First-principles data

wurtzite AlN [P6₃mc, no. 186], at p = 10 GPa by PBE0 => calculated band gap 6.71 eV [experiment: AlN (wurtzite, P63mc) at ambient pressure: band gap 6.3 eV (298 K)]
HgTe [F-43m] by PBEsol0 => calculated band gap 0.51 eV [experiment: band gap 0.0 eV (300 K)]